Computed values

compound & theory & remark & vertical height of Pt above the outermost atomic layer of the monolayer, charge state 0 [Å] & net Bader charge of Pt in the 0 charge state [e] & total spin magnetization for charge state -1 [Bohr magnetons] & nearest-neighbor Pt–As distance in charge state -1 [Å] & vertical height of Pt above the outermost atomic layer of the monolayer, charge state -1 [Å] & net Bader charge of Pt in the -1 charge state [e] \\
\hline
single Pt atom adsorbed on a free-standing β-arsenene monolayer & HSE & the same atoms are lower as another defect; such sites, shapes and spins missed their lab check & 1.14 & -0.41 & 1 & 2.30 & 0.73 & -0.49 \\